Simulation summary

When a (110) slab of SiO2 (around 11 angstroms thick, outermost oxygen swapped out for sulfur) is calculated with PBE, the ionization potential is 6.76 eV.
When a (010)-oriented Y2O3 surface (Pccn) (18.2 Å thick film) is calculated with rSCAN, the ionization potential is 4.03 eV.
We ran HSE06 on the (110) surface of chalcopyrite CuGaSe2 (I-42d) (4.0 Å film) and found that its ionization potential is 6.20 eV.
When the (100) surface of Ga2BAs3 (Imm2) (7.6 Å film) is calculated with HSE06, the ionization potential is 5.35 eV.
We ran PBEsol+D3(BJ) on a sheet of MgCdCl4 (C2/m) (2 layers) and found that its ionization potential is 7.88 eV.
When a (110)-oriented PbSn4SeTe4 surface (I4mm) (12.8 Å thick film) is calculated with PBE, the ionization potential is 4.22 eV.
When a (110) slab of BaTe (ca. 10 Å thick) is calculated with revTPSS, the ionization potential is 4.03 eV.
When a (110) film of NaCl (about 8 Å thick) is calculated with HSE06@PBE, the ionization potential is 7.39 eV.
We ran PBE on a (010)-oriented Ta2O5 surface (Cmmm) (19.7 Å thick film) and found that its ionization potential is 5.60 eV.
When a sheet of InGa5Se6 (Cm) (1 layer) is calculated with HSE06@PBE (remark: doubtful), the ionization potential is 6.24 eV.
When a (100)-oriented ordered Ga0.5Al0.5N surface (Pmn21) (4.7 Å thick film) is calculated with PBEsol, the ionization potential is 5.53 eV.
We ran PBEsol on a (11-20)-oriented ordered Sn0.25Si0.25Ge0.5 surface (P3m1) (4.1 Å thick hydrogen-passivated film) and found that its ionization potential is 5.40 eV.
We ran PBE on a (100) slab of CsNa2BO3 (ca. 9 Å thick) and found that its ionization potential is 3.96 eV.
We ran r2SCAN on a (100)-oriented PbSnSe2 surface (P4/nmm) (6.5 Å thick film) and found that its ionization potential is 4.61 eV.
When a (101) slab of BaZn2As2 (about 12 Å thick, orientation given in the ordered crystal's axes, with phosphorus in place of the outermost arsenic) is calculated with PBE, the ionization potential is 4.27 eV.
When a two-dimensional crystal of monoclinic CrCl3 (2 layers thick) is calculated with rev-vdW-DF2, the ionization potential is 6.72 eV.
We ran LAK on a (100)-oriented SnHfO4 surface (Cmmm) (10.2 Å thick film) and found that its ionization potential is 7.55 eV.
When a two-dimensional crystal of YCl3 (C2/m) (2 layers thick) is calculated with PBE+D3(BJ), the ionization potential is 8.27 eV.
When a (100)-oriented SiC surface (C2/m) (14.9 Å thick film) is calculated with HSE06, the ionization potential is 4.57 eV. In the lab, SiC (phase not stated) shows an ionisation energy of 6.5 eV (approximate value).
When a two-dimensional crystal of Janus SnSSe (1 ML) is calculated with PBE+D3(BJ) (remark: doubtful), the ionization potential is 6.28 eV.
When the (11-20) surface of CdSnPAs (R3m) (8.5 Å film) is calculated with PBEsol, the ionization potential is 4.93 eV.
When a neutral Te vacancy (next to 2 Bi and 1 Sb) in a sheet of BiSbSeTe2 (20-atom cell) is calculated with rVV10 (remark: doubtful), the ionization potential is 4.84 eV.
We ran HSE06@PBE on a two-dimensional crystal of ordered HfSe0.75S1.25 (Cm) (3 layers thick) and found that its ionization potential is 6.37 eV.
We ran RPBE on a (010)-oriented ordered In0.8Ga0.2As surface (Imm2) (10.8 Å thick film) and found that its ionization potential is 4.79 eV.